Crystal  Symmetry  Case  Functional  Lowest optical phonon at the zone centre (negative if imaginary) [cm⁻¹]
AlSb  P4/mmm  -  DFT (PBEsol)  122.5
GeO10Zr4  I4/mmm  -  MACE-MPA-0 (machine-learned potential)  -221.5
Hf2O9Sr3Zr  P-3m1  -  SevenNet-0 (machine-learned potential)  -115.9
Mo3Ru5  R32  -  PET-OMat-S (machine-learned potential)  89.91
hcp Mg  P63/mmc  -1.2% biaxial strain in the (11-20) plane  DFT (PBEsol)  128.1
MgN2Zr  R-3m  -  DFT (PBE)  153.8
Cu2InAlO4  C2/m  -1% biaxial strain in the (001) plane  DFT (PBEsol)  104.3
fluorite-type PtSn2  Fm-3m  -  RPBE  117.2
ZnSnO3 (zinc tin trioxide)  R3m  +2.4% biaxial strain in the (0001) plane  PET-MAD-S 1.6+D3(BJ) (machine-learned potential)  127.8
h-BN-type magnesia  -  at 4 GPa  DFT (PBEsol)  292.0
CuPt-ordered In0.5Ga0.5Sb  -  +2% biaxial strain in the (0001) plane  DFT (LDA)  35.72
GaInNSb  Pmm2  -  DFT (PBEsol)  71.20
CdHgS4Zn2  P3m1  -  Stillinger-Weber (force field)  45.48
CuIn2S2Sb  I-4m2  -  PET-MAD-S 1.6 (machine-learned potential)  34.56
3R-molybdenum(IV) selenide  R3m  -3% biaxial strain in the (0001) plane  PBE+D3(BJ)  170.3
BaMg4  I4/mmm  -  DFT (PBEsol)  82.54